First-principles data

We ran GGA-PBEsol on the sodium calcium phosphide NaCaP (space group P-62m, #189) (remark: without LO-TO splitting) and found that its maximum zone-center phonon frequency (no LO-TO splitting) is 292 cm⁻¹.
We ran GGA-PBEsol on the yttrium gallium telluride YGaTe2 (space group Amm2, #38) (remark: doubtful: the gap is so narrow that the bands may be inverted) and found that its hole eff. mass (directional harmonic avg.) is 0.226 m0.
When the Mg-Ti-Ir-In compound MgTiIrIn (space group F-43m, #216) is calculated with PET-OMat-S (machine-learned potential) (remark: without LO-TO splitting), the maximum zone-center phonon frequency (no LO-TO splitting) is 296 cm⁻¹.
We ran MS-B86bl on the scandium silver selenide ScAgSe2 (space group R3m, #160) (+1.5% axial strain in the [0001] direction) and found that its theoretical bandgap energy is 1.12 eV.
When Ga3BN4 (space group P-43m) is calculated with B3LYP, the cell volume per atom is 10.0 Å³ per atom.
When the scandium indium gold oxide ScIn2AuO6 (space group P-1, #2) is calculated with r²SCAN, the average ε_∞ is 5.363 and the long-wavelength index of refraction (isotropic average) is 2.316.
When LiRbSO4 (space group F-43m, #216) is calculated with vdW-DF2, the bulk elastic modulus is 43 GPa.
When Ge2SSe3 (space group Cm, #8) (ε_biax = -2.4% in the (001) plane) is calculated with r2SCAN+D3(BJ), the lowest zone-center optical phonon frequency (negative if imaginary) is 58.27 cm⁻¹.
When V2W4CN5 (space group P3m1, #156) (at the lattice parameters of Nb4V2CN5) is calculated with mBEEF, the electronic density of states near the Fermi level (within about 0.4 eV) is 0.572 states/eV per atom.
When the Mg-Y-Cd compound MgY2Cd (space group P4mm, #99) is calculated with r²SCAN, the heat of formation is -0.15 eV per atom.
When the lanthanum yttrium copper germanide LaYCuGe (space group Amm2, #38) is calculated with r²SCAN, the cell volume per atom is 24.6 Å³ per atom.
We ran PET-OMat-S (machine-learned potential) on Ni5GeGa (space group P4/mmm, #123) and found that its polycrystalline shear modulus in the Voigt-Reuss-Hill approximation is 56.08 GPa, its Hill-averaged Young's modulus is 150.5 GPa, its elastic stiffness constant C11 is 215.4 GPa, its elastic stiffness constant C12 is 114.8 GPa, its elastic stiffness constant C13 is 145.6 GPa and its elastic stiffness constant C33 is 182.7 GPa.
When PtNa2I2Br4 (space group P-1, #2) is calculated with rVV10, the bulk elastic modulus is 18 GPa.
We ran WC on hexagonal HfB2 (-1.5% axial strain in the [11-20] direction) and found that its electronic density of states near the Fermi level (within about 0.2 eV) is 0.093 states/eV per atom.
We ran WC on the potassium oxide K2O (space group P42/mnm, #136) and found that its electron band mass is 0.39 m0.
When the lanthanum yttrium oxide La3YO (space group Pm-3m, #221) (0.5 GPa) is calculated with r²SCAN, the cell volume per atom is 27.7 Å³ per atom.